First-principles data

formula	space group	theory	isotropic Eliashberg Tc (r2SCAN) [K]	observed
Zr	Fm-3m	isotropic Eliashberg theory in r²SCAN	12.2	Zr (hexagonal, P63/mmc): superconducting temperature 0.55 K (zero magnetic field)
intermetallic Nd2Zn2In3	Cmcm	isotropic Eliashberg theory in r²SCAN	0.0	-
Hf3ZrO	Cm	isotropic Eliashberg theory in r²SCAN	0.6	-